Calculated properties

| crystal | space group | theory | remark | ΔH<sub>f</sub> [eV atom⁻¹] | experimental value |
|---|---|---|---|---|---|
| Ca<sub>3</sub>MgB<sub>16</sub> | Pm, no. 6 | rMS-RPBEl | doubtful: it includes the strain energy of another functional's geometry | -0.24 | - |
| TaRuCo<sub>2</sub> | I4/mmm, no. 139 | DFT (LDA) | doubtful: it includes the strain energy of another functional's geometry | -0.20 | - |
| MnPt<sub>2</sub>Al | Cmmm, no. 65 | DFT (LDA) | not the ground state | -0.58 | - |
| V<sub>2</sub>Ni<sub>3</sub> | Cmcm, no. 63 | AM05 | doubtful: it includes the strain energy of another functional's geometry | -0.17 | - |
| Ru<sub>3</sub>Al<sub>5</sub> | C2/m, no. 12 | DFT-PBEsol | - | -0.53 | - |
| LiAg<sub>2</sub>TlSe<sub>2</sub> | P-3m1, no. 164 | DFT-HSE06 | - | -0.50 | - |
| anatase-type zirconium(IV) oxide | - | N12 | - | -3.42 | ZrO2 (phase not stated): formation enthalpy -1101 kJ/mol, or -3.804 eV/atom (298 K) |
| Y<sub>5</sub>As | R-3m, no. 166 | SevenNet-l3i5 (machine-learned potential) | - | -0.45 | - |
| AlGa3Si4O14 | P1 | DFT-PBEsol | - | -2.57 | - |
| NaLiCa2Br6 | R3 | vdW-DF2 | doubtful: it includes the strain energy of another functional's geometry | -2.19 | - |
| PtNiCuAl | Pmmm, no. 47 | RPA@r²SCAN | - | -0.56 | - |
| NbRuCo<sub>4</sub> | F-43m, no. 216 | TM | doubtful: it includes the strain energy of another functional's geometry | -0.10 | - |
| FeGe2 | I4/mcm | DFT-PBEsol | - | -0.16 | - |
| Pb<sub>3</sub>HgTe<sub>4</sub> | P-43m, no. 215 | LAK | doubtful: it includes the strain energy of another functional's geometry | -0.22 | - |
| B4P3As | Amm2 | DFT-r2SCAN | - | -0.38 | - |
| BaCaSn<sub>2</sub>O<sub>6</sub> | P4/mmm, no. 123 | DFT-r2SCAN | - | -2.43 | - |
| CsRb3Cu2Sn2 | Pm | DFT (LDA) | - | 0.01 | - |
| Pb<sub>2</sub>LaTaO<sub>6</sub> | R-3, no. 148 | vdW-DF-C09 | - | -2.53 | - |
| NbW | Cmmm, no. 65 | RPA@r²SCAN | - | -0.03 | - |
| PbZn<sub>3</sub>S<sub>2</sub>Se<sub>2</sub> | Pmm2, no. 25 | DFT-r2SCAN | - | -0.74 | - |
| LaAu<sub>2</sub>ScO<sub>4</sub> | C2/m, no. 12 | DFT-PBEsol | - | -2.20 | - |
| W4Cr9 | R-3m | DFT-HSE06 | doubtful: the reference from which the result counts may be unsound | 0.89 | - |
| HfTiZr2Pt2Si6 | Cm | DFT-HSE06 | doubtful: it includes the strain energy of another functional's geometry | -0.66 | - |
| InGa<sub>3</sub>Sb<sub>2</sub>As<sub>2</sub> | P3m1, no. 156 | SCAN+rVV10 | - | -0.16 | - |